Q: What does r2SCAN give for NbYO3 in P21?
A: The crystallographic density D_x is 6.04 g/cm^3, the decomposition energy ΔE_d (compound minus competing phases) is -36 meV atom⁻¹ and the cohesion energy is 7.13 eV/atom.

Q: What does r2SCAN give for BiNb4Se in P4mm?
A: The net magnetization is 0.00 Bohr magnetons per atom.

Q: What does r2SCAN give for TbFeO3 in R3c?
A: The crystallographic density D_x is 7.54 g/cm^3 and the decomposition energy ΔE_d (compound minus competing phases) is 48 meV atom⁻¹.
Experimentally, TbFeO3 (Pnma) has a density of 7.657 g/cm³ (single crystal, X-ray density, X-ray diffraction).

Q: What does r2SCAN+rVV10 give for Mo5N6 in P63/mcm?
A: The cell volume per atom is 10.4 Å3/atom.

Q: What does r2SCAN give for Cr3MnB8 in R-3m?
A: The bulk modulus K is 252 GPa.

Task: estimate the r2SCAN+U result for CrBF6 in P21/m (remark: the magnetic order is undecided).
Answer: maximum local magnetic moment 2.42 Bohr magnetons, volume magnetization μ_0M 0.32 T and min(E_non-FM) − E_FM 0.0 meV per magnetic atom

Q: What does r2SCAN give for the (100) surface of Na7NbO6 in P213?
A: The surface energy σ is 0.57 J/m².

Q: What does r2SCAN+U give for CoCu2O2 in Cccm?
A: The maximum local magnetic moment is 2.51 Bohr magnetons, the volume magnetization μ_0M is 0.00 T and the min(E_non-FM) − E_FM is -1 meV per magnetic atom.

Task: estimate the r2SCAN result for Co16Mn8Si7B in Fm-3m.
Answer: G-modulus 124 GPa and tensile modulus 317 GPa

Q: What does r2SCAN give for TiSi in Cmcm?
A: The crystallographic density D_x is 4.28 g/cm^3, the cohesion energy is 5.47 eV/atom and the N(E_F) is 0.309 per eV per atom.
In experiments on TiSi (Pnma), the density is 4.21 g/cm³ (X-ray).

Q: What does PBEsol give for Os4NiWSc2B2 in P4/mbm?
A: The net magnetization is 0.00 Bohr magnetons per atom.

Q: What does r2SCAN+D4 give for S6O18 in P-1?
A: The crystallographic density D_x is 2.44 g/cm^3 and the decomposition energy ΔE_d (compound minus competing phases) is 19 meV atom⁻¹.
Experimentally, S6O18 (gamma, Pna21) has a density of 2290 kg/m³ (263 K).

Task: estimate the r2SCAN+rVV10 result for Fe2SeS2 in R-3m.
Answer: cell volume per atom 18.5 Å3/atom

Q: What does r2SCAN+U give for CrMnBaO6 in P21/c?
A: The crystallographic density D_x is 4.44 g/cm^3 and the decomposition energy ΔE_d (compound minus competing phases) is 38 meV atom⁻¹.

Task: estimate the r2SCAN result for PtSe in P42/mmc.
Answer: crystallographic density D_x 10.51 g/cm^3 and cohesion energy 4.48 eV/atom

Task: estimate the r2SCAN+U result for FeVB2O6 in R-3.
Answer: cell volume per atom 9.0 Å3/atom